optB88-vdW//rev-vdW-DF2 run on the reaction N2H4* → NH2NH* + H* on Rh(111) precovered with 1.9 (Cp) per nm², 1.57 nm² cell (remark: the same calculation in rev-vdW-DF2 missed its lab check on clean surfaces' barriers; the clean surface's cell may differ in width) finished: energy of the transition state less that on the clean surface, both relative to the gas = 0.30 eV
RPBE//rev-vdW-DF2 run on reaction RuCp2* → Ru(Cp)* + (Cp)* on Ru(10-15) precovered with 8.9 CO per nm², 1.69 nm² cell (remark: the saddle has no imaginary mode on a rigid slab) finished: energy of the transition state less that on the clean surface, both relative to the gas = 4.38 eV